crystal & symmetry & case & functional & remark & result \\
\hline
Sr$_2$Pd$_4$CuSi$_3$ & P$\bar{4}$m2 & neutral Cu antisite on the Si site ($\mathrm{Cu_{Si}}$) (5-fold site), periodic cell with 30 atoms & r²SCAN & - & mean outward displacement of first-shell atoms from the defect site 0.136 Å; greatest distance moved by any host atom 0.342 Å \\
WCu$_4$ & Pm & neutral Cu vacancy ($\mathrm{V_{Cu}}$) (next to 8 Cu and 2 W), periodic cell with 30 atoms & r²SCAN & - & mean outward displacement of first-shell atoms from the defect site -0.217 Å; greatest distance moved by any host atom 1.315 Å \\
TaW$_2$Mo & Imm2 & neutral W antisite on the Mo site ($\mathrm{W_{Mo}}$), periodic cell with 36 atoms & r²SCAN & - & mean outward displacement of first-shell atoms from the defect site 0.003 Å; greatest distance moved by any host atom 0.006 Å \\
Rb$_2$WClBr$_5$ & I4mm & neutral W vacancy ($\mathrm{V_{W}}$), periodic cell with 36 atoms & r²SCAN & - & mean outward displacement of first-shell atoms from the defect site 0.477 Å; greatest distance moved by any host atom 0.638 Å \\
ScGaAlN3 & Cmc21 & neutral Ga-on-Sc antisite, 24-atom cell & r²SCAN & - & mean outward displacement of first-shell atoms from the defect site -0.084 Å; greatest distance moved by any host atom 0.174 Å \\
Ga$_2$Al$_4$As$_3$Sb$_3$ & P3m1 & neutral As vacancy ($\mathrm{V_{As}}$) (next to 4 Al), periodic cell with 48 atoms & r²SCAN & - & mean outward displacement of first-shell atoms from the defect site -0.322 Å; greatest distance moved by any host atom 1.017 Å \\
HfTiO4 & P21 & neutral O vacancy (site 4 of 4), 24-atom cell & r²SCAN & - & mean outward displacement of first-shell atoms from the defect site 0.019 Å; greatest distance moved by any host atom 0.123 Å \\
TaNbN$_2$ & P$\bar{6}$2m & neutral Ta vacancy ($\mathrm{V_{Ta}}$) (site 2 of 2), periodic cell with 36 atoms & r²SCAN & - & mean outward displacement of first-shell atoms from the defect site 0.118 Å; greatest distance moved by any host atom 0.158 Å \\
W$_3$Se$_2$Te$_4$ & P$\bar{6}$m2 & neutral Te vacancy ($\mathrm{V_{Te}}$) (site 1 of 2), periodic cell with 36 atoms & r²SCAN+rVV10 & - & mean outward displacement of first-shell atoms from the defect site -0.183 Å; greatest distance moved by any host atom 0.231 Å \\
Ga$_2$Al$_2$P$_3$As & Pm & neutral P vacancy ($\mathrm{V_{P}}$) (site 3 of 3), periodic cell with 32 atoms & r²SCAN & - & mean outward displacement of first-shell atoms from the defect site -0.185 Å; greatest distance moved by any host atom 0.331 Å \\
Ta$_4$VN$_5$ & P$\bar{6}$m2 & neutral vanadium vacancy ($\mathrm{Vac_{V}}$), periodic cell with 40 atoms & r²SCAN & - & mean outward displacement of first-shell atoms from the defect site 0.106 Å; greatest distance moved by any host atom 0.148 Å \\
CoAgCu & C2/m & neutral Co vacancy, 36-atom cell & PBEsol & - & mean outward displacement of first-shell atoms from the defect site -0.026 Å; greatest distance moved by any host atom 0.261 Å \\
Cu$_5$AsSe$_6$ & C2/m & neutral Se vacancy ($\mathrm{V_{Se}}$) (site 1 of 2), periodic cell with 36 atoms & r²SCAN & - & mean outward displacement of first-shell atoms from the defect site -0.031 Å; greatest distance moved by any host atom 0.505 Å \\
CsKIn2Pb2 & P4mm & neutral Cs-on-K antisite, 24-atom cell & r²SCAN & - & mean outward displacement of first-shell atoms from the defect site 0.015 Å; greatest distance moved by any host atom 0.055 Å \\
Mg$_2$Pd$_9$Au & P4/mmm & neutral Au antisite on the Mg site ($\mathrm{Au_{Mg}}$), periodic cell with 24 atoms & r²SCAN & - & mean outward displacement of first-shell atoms from the defect site 0.013 Å; greatest distance moved by any host atom 0.021 Å \\
Si$_4$Ge$_3$Sn & Pmm2 & neutral Sn vacancy ($\mathrm{V_{Sn}}$), periodic cell with 32 atoms & r²SCAN & - & mean outward displacement of first-shell atoms from the defect site -0.373 Å; greatest distance moved by any host atom 0.632 Å \\
Ga$_5$As$_3$Sb$_2$ & I$\bar{4}$m2 & neutral Ga antisite on the As site ($\mathrm{Ga_{As}}$) (site 1 of 2), periodic cell with 30 atoms & r²SCAN & - & mean outward displacement of first-shell atoms from the defect site -0.028 Å; greatest distance moved by any host atom 0.085 Å \\
Pb3SnSe2Te2 & R3m & neutral Te vacancy (next to 6 Pb), 32-atom cell & r²SCAN & - & mean outward displacement of first-shell atoms from the defect site -0.158 Å; greatest distance moved by any host atom 0.421 Å \\
IrCuIn$_4$ & P4/mmm & neutral Ir vacancy ($\mathrm{V_{Ir}}$), periodic cell with 24 atoms & r²SCAN & - & mean outward displacement of first-shell atoms from the defect site -0.019 Å; greatest distance moved by any host atom 0.020 Å \\
Ta$_3$Mo & Immm & neutral Ta vacancy ($\mathrm{V_{Ta}}$) (site 1 of 2), periodic cell with 36 atoms & r²SCAN & doubtful: the result may have an error that comes from the set-up or the analysis & mean outward displacement of first-shell atoms from the defect site -0.015 Å \\
Al$_3$As$_2$Sb & Pm & neutral Sb antisite on the As site ($\mathrm{Sb_{As}}$) (site 3 of 4), periodic cell with 48 atoms & HSE06 & - & mean outward displacement of first-shell atoms from the defect site 0.140 Å; greatest distance moved by any host atom 0.147 Å \\
LaIr$_4$B$_4$ & P4$_2$/n & neutral Ir vacancy ($\mathrm{V_{Ir}}$), periodic cell with 36 atoms & r²SCAN & - & mean outward displacement of first-shell atoms from the defect site -0.037 Å; greatest distance moved by any host atom 0.242 Å \\
anatase titania & I4$_1$/amd & neutral Ti vacancy ($\mathrm{V_{Ti}}$), periodic cell with 30 atoms & r²SCAN & - & mean outward displacement of first-shell atoms from the defect site 0.216 Å; greatest distance moved by any host atom 0.478 Å \\
MgCdZnO3 & P63mc & neutral O vacancy (next to 1 Mg and 3 Zn), 48-atom cell & r²SCAN & - & mean outward displacement of first-shell atoms from the defect site -0.050 Å; greatest distance moved by any host atom 0.065 Å \\
TiIrGe & P$\bar{6}$2c & neutral Ge antisite on the Ir site ($\mathrm{Ge_{Ir}}$) (10-fold site), periodic cell with 36 atoms & r²SCAN & - & mean outward displacement of first-shell atoms from the defect site 0.071 Å; greatest distance moved by any host atom 0.155 Å \\
Ga$_6$Al$_2$P$_5$Sb$_3$ & R3m & neutral Ga antisite on the Al site ($\mathrm{Ga_{Al}}$) (site 2 of 2), periodic cell with 48 atoms & r²SCAN & - & mean outward displacement of first-shell atoms from the defect site -0.008 Å; greatest distance moved by any host atom 0.027 Å \\
Ca$_9$In$_4$N & P$\bar{1}$ & neutral Ca vacancy ($\mathrm{V_{Ca}}$) (13-fold site), periodic cell with 28 atoms & r²SCAN & - & mean outward displacement of first-shell atoms from the defect site -0.017 Å; greatest distance moved by any host atom 0.310 Å \\
MoIr$_2$Co & Amm2 & neutral Ir vacancy ($\mathrm{V_{Ir}}$) (site 2 of 3), periodic cell with 32 atoms & PBEsol & - & mean outward displacement of first-shell atoms from the defect site -0.029 Å; greatest distance moved by any host atom 0.077 Å \\
Cs$_3$AgF$_4$ & Immm & neutral Cs vacancy ($\mathrm{V_{Cs}}$) (8-fold site), periodic cell with 32 atoms & r²SCAN & - & mean outward displacement of first-shell atoms from the defect site 0.194 Å; greatest distance moved by any host atom 0.246 Å \\
Zr$_3$TiSeTe$_7$ & P3m1 & neutral Se antisite on the Te site ($\mathrm{Se_{Te}}$) (site 7 of 7), periodic cell with 36 atoms & r²SCAN+D3(BJ) & - & mean outward displacement of first-shell atoms from the defect site -0.118 Å; greatest distance moved by any host atom 0.118 Å \\
La6GeP2Te3 & P-1 & neutral Te vacancy (site 1 of 2), 36-atom cell & r²SCAN & - & mean outward displacement of first-shell atoms from the defect site 0.003 Å; greatest distance moved by any host atom 0.051 Å \\
FeNi$_3$P$_2$ & C2/c & neutral P vacancy ($\mathrm{V_{P}}$), periodic cell with 24 atoms & PBEsol & - & mean outward displacement of first-shell atoms from the defect site 0.019 Å; greatest distance moved by any host atom 0.220 Å \\